DFT results

When HgMg2SeSTe (Cm) is calculated with GGA-PBEsol, the ΔH_mix relative to HgMg2Se2Te (P3m1) and HgMg2S2Te (P3m1) is -1.615 meV atom⁻¹.